Simulation summary

At the r2SCAN level, cadmium on the germanium site (Cd_Ge) in stannite copper zinc germanium sulfide (1-in-4 replacement) shows a substitution energy E_sub of 0.46 eV. At the PET-OMat-S (machine-learned potential) level, bismuth on the tin site (Bi_Sn) in ordered CaSn0.75Ge0.25N2 [#166] (1-in-6 replacement) shows a substitution energy E_sub of 2.37 eV. According to PET-OMat-S (machine-learned potential), aluminum on the arsenic site (Al_As) in a sheet of SnAsTe3 (1-in-7 replacement) has a substitution energy E_sub of -0.95 eV. According to HSE06, tellurium on the selenium site (Te_Se) (site 1 of 2) in Cu3PSSe3 [#8] (1-in-12 replacement) has a substitution energy E_sub of 0.48 eV. According to OFR2, tungsten on the niobium site (W_Nb) in CaNb2Ru3 [#123] (1-in-8 replacement) (remark: doubtful: it includes the strain energy of another functional's geometry) has a substitution energy E_sub of 1.17 eV. According to vdW-DF3-opt1, Bi substituting for Sn (site 1 of 2) in CaRu4Sn6 [I-42m] (1 in 18) (remark: doubtful: it includes the strain energy of another functional's geometry) has a substitution energy E_sub of 0.31 eV. At the PBEsol level, cobalt on the nickel site (Co_Ni) (next to 4 Fe and 8 Ni) in FePtPdNi5 [#123] (1-in-20 replacement) shows a substitution energy E_sub of 0.11 eV. According to PBEsol, sulfur on the oxygen site (S_O) in lithium oxide [#136] (1-in-8 replacement) has a substitution energy E_sub of 2.55 eV.